{"compound": "Si(100)-(2×1), with one H on each dimer atom, carrying the product of Si-H* + Ru(cymene)(chd) → Si-Ru(cymene)(chd·H)*", "system": "H2 adsorbed, 1.18 nm² supercell, gas pressure 10 Pa", "method": "transition-state theory on r2SCAN+rVV10", "remark": "not checked against measurements; the precursor's own reaction is doubtful", "log10 of the equilibrium fractional coverage by the intact molecule, ignoring reactions (250 °C)": -7.0}
{"compound": "a-SiO2 (4.1 OH/nm²)", "system": "bis(ethylcyclopentadienyl)ruthenium adsorbed on a full inhibitor layer of phenylphosphonic acid (bound by PhPO3H2 + OH* → PC6H6O3* + H2O; 3.4 per nm²), less one molecule per cell,, 1.45 nm² supercell, gas pressure 10 Pa", "method": "transition-state theory on HSE06-D3(BJ)//r2SCAN+rVV10", "remark": "not checked against measurements; one patch of a glass that a learned potential made; the slab has a lower form; with estimated vibrations", "log10 of the equilibrium fractional coverage by the intact molecule, ignoring reactions (250 °C)": -7.3}
{"compound": "bare Cu(111)", "system": "(1-ethyl-1,4-cyclohexadiene)(ethylbenzene)ruthenium adsorbed on a full inhibitor layer of butanethiol (bound by BuSH → C4H9S* + ½ H2; 6.1 per nm²), 1.48 nm² cell, gas at 10 Pa", "method": "transition-state theory on optB88-vdW//r2SCAN+rVV10", "remark": "not checked against measurements; with estimated vibrations", "log10 of the equilibrium fractional coverage by the intact molecule, ignoring reactions (250 °C)": -7.8}
{"compound": "Mo(C6H6)* on a-TiO2 (4.1 OH/nm², formed via Mo(C6H6)2 → Mo(C6H6)* + C6H6)", "system": "H2 adsorbed, 1.46 nm² supercell, gas pressure 10 Pa", "method": "transition-state theory on rev-vdW-DF2//r2SCAN+rVV10", "remark": "not checked against measurements; one patch of a glass that a learned potential made; the precursor's own reaction is doubtful", "log10 of the equilibrium fractional coverage by the intact molecule, ignoring reactions (250 °C)": -5.4}
{"compound": "a-Al2O3 (7.2 OH/nm²)", "system": "WOCl4 adsorbed on a full inhibitor layer of aniline (bound by aniline + OH* → C6H6N* + H2O; 4.5 per nm²), less one molecule per cell,, 1.11 nm² supercell, gas pressure 10 Pa", "method": "transition-state theory on optB88-vdW//r2SCAN+rVV10", "remark": "not checked against measurements; one patch of a glass that a learned potential made; the slab has a lower form; with estimated vibrations", "log10 of the equilibrium fractional coverage by the intact molecule, ignoring reactions (400 °C)": -7.2}
{"compound": "F-terminated amorphous HfO2 (6.7 F nm⁻²)", "system": "methoxo(methyl)bis(methylcyclopentadienyl)hafnium adsorbed, 1.19 nm² supercell, gas pressure 10 Pa", "method": "transition-state theory on rev-vdW-DF2//r2SCAN+rVV10", "remark": "not checked against measurements; one patch of a glass that a learned potential made; the slab has a lower form", "log10 of the equilibrium fractional coverage by the intact molecule, ignoring reactions (250 °C)": -2.5}
{"compound": "pristine (100) surface of TiN", "system": "Mo(CO)6 adsorbed on a full inhibitor layer of HCOOH (bound by HCOOH → CHO2* + ½ H2; 5.6 per nm²), 1.78 nm² supercell, gas pressure 10 Pa", "method": "transition-state theory on optB88-vdW//r2SCAN+rVV10", "remark": "not checked against measurements; its electronic state is in doubt; with estimated vibrations", "log10 of the equilibrium fractional coverage by the intact molecule, ignoring reactions (250 °C)": -9.3}
{"compound": "Mo native oxide, modeled as a-MoO3 with 4.1 OH/nm²", "system": "Mo(C6H6)2 adsorbed, 1.46 nm² supercell, gas pressure 10 Pa", "method": "transition-state theory on rev-vdW-DF2//r2SCAN+rVV10", "remark": "not checked against measurements; a structure isn't fully relaxed; one patch of a glass that a learned potential made", "log10 of the equilibrium fractional coverage by the intact molecule, ignoring reactions (250 °C)": 0.0}
{"compound": "clean (110) facet of W", "system": "Si2Cl6 adsorbed on a full inhibitor layer of butanethiol (bound by BuSH → C4H9S* + ½ H2; 6.1 per nm²), 1.48 nm² supercell, gas pressure 10 Pa", "method": "transition-state theory on r2SCAN+rVV10", "remark": "not checked against measurements; with estimated vibrations", "log10 of the equilibrium fractional coverage by the intact molecule, ignoring reactions (400 °C)": -11.4}
{"compound": "clean (0001) facet of Ru", "system": "HfCl4 adsorbed on a full inhibitor layer of methanesulfonic acid (bound by MeSO3H → CH3SO3* + ½ H2; 5.7 per nm²), less one molecule per cell,, 1.57 nm² supercell, gas pressure 10 Pa", "method": "transition-state theory on r2SCAN+rVV10", "remark": "not checked against measurements; a better pose may have been missed; the inhibitors move aside, over an unknown barrier; with estimated vibrations", "log10 of the equilibrium fractional coverage by the intact molecule, ignoring reactions (250 °C)": -0.5}
{"compound": "hydroxylated wurtzite ZnO(0001), with 5.6 bridging OH per nm²", "system": "MoCl5 adsorbed, 1.08 nm² cell, gas at 10 Pa", "method": "transition-state theory on rev-vdW-DF2//r2SCAN+rVV10", "remark": "not checked against measurements; includes a rearrangement of the surface; the polar slab has an unscreened field", "log10 of the equilibrium fractional coverage by the intact molecule, ignoring reactions (250 °C)": 0.0}
{"compound": "amorphous Si3N4 with surface densities of 4.3 NH2 and 4.3 NH per nm²", "system": "MoO2Cl2 adsorbed on a full inhibitor layer of octylphosphonic acid (bound by OctPO3H2 + NH2* → PC8H18O3* + NH3; 4.3 per nm²), 1.16 nm² supercell, gas pressure 10 Pa", "method": "transition-state theory on optB88-vdW//r2SCAN+rVV10", "remark": "not checked against measurements; one patch of a glass that a learned potential made; the slab has a lower form; with estimated vibrations", "log10 of the equilibrium fractional coverage by the intact molecule, ignoring reactions (400 °C)": -9.8}
{"compound": "wurtzite CoO(0001) with 5.7 bridging OH per nm² (a model of cobalt's native oxide)", "system": "tricarbonyl(cycloheptatriene)molybdenum adsorbed, 1.40 nm² cell, gas at 10 Pa", "method": "transition-state theory on rev-vdW-DF2//r2SCAN+rVV10", "remark": "not checked against measurements; includes a rearrangement of the surface; the adsorbed molecule has a nearly broken bond; this method nearly closes the oxide's gap", "log10 of the equilibrium fractional coverage by the intact molecule, ignoring reactions (250 °C)": -4.0}
{"compound": "OH-terminated hexagonal La2O3(0001) at a coverage of 10.0 OH nm⁻²", "system": "MoO2Cl2 adsorbed on a full inhibitor layer of aniline (bound by aniline + OH* → C6H6N* + H2O; 3.3 per nm²), 1.20 nm² supercell, gas pressure 10 Pa", "method": "transition-state theory on rev-vdW-DF2//r2SCAN+rVV10", "remark": "not checked against measurements; the slab has a lower form; the surface has many forms, and lower ones may exist; with estimated vibrations", "log10 of the equilibrium fractional coverage by the intact molecule, ignoring reactions (400 °C)": -8.5}
{"compound": "clean (110) facet of Mo", "system": "Mo(CO)6 adsorbed on a full inhibitor layer of iodoethane (bound by EtI → C2H5* + I*; 2.6 per nm²), 1.54 nm² supercell, gas pressure 10 Pa", "method": "transition-state theory on optB88-vdW//r2SCAN+rVV10", "remark": "not checked against measurements; it binds more strongly between the inhibitors; the inhibitors move aside, over an unknown barrier; with estimated vibrations", "log10 of the equilibrium fractional coverage by the intact molecule, ignoring reactions (250 °C)": -9.3}
{"compound": "Cu2O(100) with 5.6 bridging OH per nm² (a model of copper's native oxide), carrying the product of Mo(cht)(CO)3 → Mo(cht)(CO)2* + CO", "system": "H2 adsorbed, 1.43 nm² supercell, gas pressure 10 Pa", "method": "transition-state theory on HSE06-D3(BJ)//r2SCAN+rVV10", "remark": "not checked against measurements; the reference surface relaxed to a lower form", "log10 of the equilibrium fractional coverage by the intact molecule, ignoring reactions (250 °C)": -7.1}
{"compound": "amorphous WO3 with 4.1 OH per nm² (a model of tungsten's native oxide), carrying the product of O-H* + Mo(NMe2)4 → O-Mo(NMe2)3* + HNMe2", "system": "H2 adsorbed, 1.46 nm² cell, gas at 10 Pa", "method": "transition-state theory on r2SCAN+rVV10", "remark": "not checked against measurements; one patch of a glass that a learned potential made; the precursor's own reaction is doubtful", "log10 of the equilibrium fractional coverage by the intact molecule, ignoring reactions (250 °C)": -7.4}
{"compound": "bare cubic TaN(100), distorted", "system": "MoO2Cl2 adsorbed on a full inhibitor layer of (dimethylamino)trimethylsilane (bound by SiMe3(NMe2) → SiC5H14N* + ½ H2; 1.9 per nm²), 1.54 nm² cell, gas at 10 Pa", "method": "transition-state theory on rev-vdW-DF2//r2SCAN+rVV10", "remark": "not checked against measurements; its electronic state is in doubt; the ideal slab's distortion is peculiar to this cell; with estimated vibrations", "log10 of the equilibrium fractional coverage by the intact molecule, ignoring reactions (400 °C)": 0.0}
{"compound": "Co(0001) with 1 ML of H in fcc hollow sites", "system": "tricarbonyl(trimethylenemethane)ruthenium adsorbed, 0.84 nm² supercell, gas pressure 10 Pa", "method": "transition-state theory on rev-vdW-DF2//r2SCAN+rVV10", "remark": "not checked against measurements; another reaction may be faster", "log10 of the equilibrium fractional coverage by the intact molecule, ignoring reactions (250 °C)": -9.7}